formula & space group & functional & result \\
\hline
hexagonal Sc$_2$ZrGa$_6$ & P6/mmm & r2SCAN & number of electrons in occupied 4p states per Ga atom 2.3; normalized first moment of the occupied Ga 4p projected density of states about E$_F$ -3.84 eV \\
tetragonal Y$_5$Co$_2$Pt & I4/mcm & r2SCAN & number of electrons in occupied 4d states per Y atom 2.1; normalized first moment of the occupied Y 4d projected density of states about E$_F$ -1.80 eV; number of electrons in occupied 3d states per Co atom 7.9; normalized first moment of the occupied Co 3d projected density of states about E$_F$ -1.88 eV; number of electrons in occupied 5d states per Pt atom 9.0; normalized first moment of the occupied Pt 5d projected density of states about E$_F$ -3.57 eV \\